First-principles data

| Compound | Symmetry | Functional | Result |
|---|---|---|---|
| trigonal MnCd₂Br₆ | P3̄1m, #162 | r2SCAN+U+rVV10 | hole mass (in the ab plane) 3.9 m_e; hole mass (along c) 3.2 m_e |
| triclinic Ti₃Fe₅O₁₂ | P1, #1 | r2SCAN+U | elastic constant (C44) 88.3 GPa; elastic constant (C55) 85.8 GPa; elastic constant (C66) 56.2 GPa; elastic constant (C14) 7.7 GPa; elastic constant (C15) -4.0 GPa; elastic constant (C16) 0.1 GPa |
| orthorhombic BeN₆O₁₄ | Fdd2, #43 | r2SCAN+rVV10 shifted to the HSE06 gap | refractive index at long wavelengths 1.78; electronic permittivity 3.19; refractive index at 589 nm 1.86; birefringence at long wavelengths 0.064; birefringence at 589 nm 0.076; Abbe number 12 |
| triclinic C₁₄H₁₇ClN₂O₃ | P1̄, #2 | r2SCAN+rVV10 | electrons per atom (filled shells, C 2p) 2.7; band centre from the valence band top (filled shells, C 2p) -5.11 eV; electrons per atom (filled shells, H 1s) 0.7; band centre from the valence band top (filled shells, H 1s) -5.36 eV; electrons per atom (filled shells, O 2p) 4.5; band centre from the valence band top (filled shells, O 2p) -4.10 eV |
| orthorhombic Fe₂ScGeC | Cmcm, #63 | r2SCAN meta-GGA | shear modulus 66.0 GPa; Young's modulus 172 GPa; Poisson ratio 0.30; density 6.14 g/cm³; hydrostatic bulk modulus 143 GPa; universal anisotropy index 0.48 |
| triclinic Ni₃MgLi₃O₈ | P1, #1 | r2SCAN+U | electrons per atom (filled shells, Ni 3d) 8.0; band centre from the valence band top (filled shells, Ni 3d) -3.96 eV; electrons per atom (filled shells, O 2p) 5.1; band centre from the valence band top (filled shells, O 2p) -3.08 eV |
| monoclinic Mo₂Sc₂C₃ | C2/m, #12 | r2SCAN meta-GGA | electrons per atom (filled shells, Sc 3d) 1.8; band centre from the Fermi level (filled shells, Sc 3d) -2.66 eV; electrons per atom (filled shells, Mo 4d) 5.0; band centre from the Fermi level (filled shells, Mo 4d) -3.48 eV; electrons per atom (filled shells, C 2p) 3.3; band centre from the Fermi level (filled shells, C 2p) -3.85 eV |
| La6CoRhIr2 | R3 | r2SCAN meta-GGA | mean interband ε2 from 800 to 2500 nm 32 |
| orthorhombic ZnNi₅Fe₆ | Cmmm, #65 | r2SCAN meta-GGA | mean Bader basin volume (Fe) 10.9 Å³; mean Bader basin volume (Ni) 11.8 Å³; mean Bader basin volume (Zn) 11.9 Å³ |
| zinc-blende ZnS | F-43m | r2SCAN shifted to the HSE06 gap | onset of direct absorption at 10 per μm 4.54 eV; direct absorption at 589 nm 0.00 per μm; efficiency of an ideal solar cell 0.5 μm thick by direct absorption 1.7 % |
| V3W2Cr4 | P-3m1 | r2SCAN meta-GGA | states at the Fermi level per eV per atom of its element (V 3d) 0.45; states at the Fermi level per eV per atom of its element (W 5d) 0.21; states at the Fermi level per eV per atom of its element (Cr 3d) 0.44 |
| V6WFe5 | Immm | r2SCAN meta-GGA | sizes of spin moments (with spin-orbit coupling, W) 0.46 μB; sizes of spin moments (with spin-orbit coupling, Fe) 2.48 μB; net spin moment (with spin-orbit coupling) 3.87 μB per formula unit |
| orthorhombic Zn₃Y₂Ge₄ | Cmce, #64 | r2SCAN meta-GGA | nearest neighbours (Zn–Ge) 2.50 Å; nearest neighbours (Y–Ge) 3.03 Å |
| rhombohedral CuRh₄Ge₂ | R3̄m, #166 | r2SCAN meta-GGA | field gradient Vzz (Cu) 0.24 ×10²¹ V/m²; field gradient's asymmetry (Cu) 0.00; quadrupole coupling size (Cu) 1.28 MHz; highest NQR line (Cu) 0.638 MHz; field gradient Vzz (Ge) 0.68 ×10²¹ V/m²; field gradient's asymmetry (Ge) 0.00 |
| orthorhombic In₉Pt₂Ba₃ | Immm, #71 | r2SCAN meta-GGA | states at the Fermi level 0.49 per eV per atom |
| trigonal WInNaF₆ | P3̄1c, #163 | r2SCAN+U | nearest neighbours (W–F) 1.98 Å; nearest neighbours (Na–F) 2.31 Å; nearest neighbours (In–F) 2.75 Å |
| monoclinic HfMgK₂S₄ | P2/m, #10 | r2SCAN meta-GGA | energy of formation -1.71 eV per atom |
| cubic InFeV₆ | Pm3̄, #200 | r2SCAN meta-GGA | mean Bader basin volume (V) 12.4 Å³; mean Bader basin volume (Fe) 16.6 Å³; mean Bader basin volume (In) 20.0 Å³ |
| Fr2Cu2HfSe4 | C222 | r2SCAN+rVV10 | mean electron mass 0.56 electron masses |
| orthorhombic FeTiSi₂ | Pbam, #55 | r2SCAN meta-GGA | interband ε2 (3 eV) 16; interband ε2 (5 eV) 13 |
| tetragonal RuFeMgP₂ | I4̄m2, #119 | r2SCAN meta-GGA | states at the Fermi level 0.49 per eV per atom |
| monoclinic UGa₂SrBr₈ | P2/m, #10 | r2SCAN+U | energy above hull 118 meV/atom; density 4.09 g/cm³ |
| 1T-platinum(IV) selenide | - | r2SCAN+rVV10 | states at the Fermi level per eV per atom of its element (Pt 5d) 0.069; states at the Fermi level per eV per atom of its element (Se 4p) 0.077 |
| orthorhombic Zn₈IrNi₂ | Cmmm, #65 | r2SCAN meta-GGA | wavelength (dip in reflectance) 400 nm; reflectance (dip in reflectance) 43 % |